[r2SCAN] As1 Cu5 Sn1 [No. 123]: L* value = 74, colour parameter a* = -3, CIELAB b* (+ yellow, − blue) = 4, colour coordinate C* (CIELAB) = 5
[r2SCAN+rVV10] C14H18Cl4MoN2 [No. 12]: calculated minimum direct band gap = 0.64 eV
[r2SCAN] Na1 O4 P1 Zn1 [No. 14]: bulk elastic modulus = 52 GPa
[r2SCAN] Al1 Ga2 Ir3 [No. 123]: unscreened intraband plasma energy = 4.43 eV, lowest principal unscreened plasma frequency = 4.34 eV, first (lowest) plasmon energy = 20.02 eV, solar absorptance of an opaque sample = 48 %, visible light transmittance of a 10 nm film = 30 %, hyperbolic bandwidth = 0.00 eV
[r2SCAN] Ni4 Ti1 Zn5 [No. 123]: number of 3d electrons per titanium atom in filled states = 3.2, occupied Ti 3d band centre relative to E_F = -1.59 eV, number of 3d electrons per nickel atom in filled states = 9.1, occupied Ni 3d band centre relative to E_F = -1.81 eV, number of 3d electrons per zinc atom in filled states = 10, occupied Zn 3d band centre relative to E_F = -7.41 eV
[r2SCAN] Mg2Zr2C [R-3m]: unscreened intraband plasma energy = 3.29 eV, lowest principal unscreened plasma frequency = 2.57 eV, first (lowest) plasmon energy = 13.96 eV, localised surface plasmon Q factor (−ε_1/ε_2) for 633 nm light = 0.90, solar absorptance of an opaque sample = 36 %, visible light transmittance of a 10 nm film = 29 %
[r2SCAN+rVV10] Bi3 Rh1 Sr3 [No. 12]: average Bader volume per Sr atom = 21.4 Å^3, average Bader volume per Rh atom = 27.2 Å^3, average Bader volume per Bi atom = 44.0 Å^3
[r2SCAN] Rh3 Ru3 Ta2 [No. 47]: Fermi-level density of states g(E_F) in the presence of SOC = 0.90 per eV per atom, atomization energy per atom with SOC = 6.57 eV atom⁻¹
[r2SCAN+U] F6 Pu1 V1 [No. 12]: number of 6d electrons per plutonium atom in filled states = 0.8, normalized first moment of the occupied Pu 6d projected density of states about the VBM = -5.85 eV, number of 5f electrons per plutonium atom in filled states = 5.2, normalized first moment of the occupied Pu 5f projected density of states about the VBM = -0.44 eV, number of 3d electrons per vanadium atom in filled states = 2.9, normalized first moment of the occupied V 3d projected density of states about the VBM = -2.99 eV
[r2SCAN] Ni2 Sc1 Y2 [No. 12] (remark: metallic, and in good metals electrons carry most of the heat): bulk/shear modulus ratio = 2.72, longitudinal elastic wave velocity (v_l) = 4.44 km/s, shear-wave speed c_s = 2.20 km/s, average speed of sound = 2.47 km/s, θ_Debye = 266 K, minimum lattice contribution to the thermal conductivity = 0.64 W m⁻¹ K⁻¹
[r2SCAN] Hg4 N6 O19 Pb2 [No. 227]: modulus of rigidity (G) = 8.8 GPa, modulus of elasticity = 24.5 GPa, Poisson's ratio = 0.40, density ρ = 5.69 g cm⁻³, incompressibility K = 40.7 GPa, universal anisotropy = 0.49
[r2SCAN] Ge2 Pd1 Pt1 Sr1 [No. 129]: N_4d(E_F) of Sr in states/(eV·Sr atom) = 0.41, N_4d(E_F) of Pd in states/(eV·Pd atom) = 0.30, N_5d(E_F) of Pt in states/(eV·Pt atom) = 0.26, N_4s(E_F) of Ge in states/(eV·Ge atom) = 0.052, N_4p(E_F) of Ge in states/(eV·Ge atom) = 0.49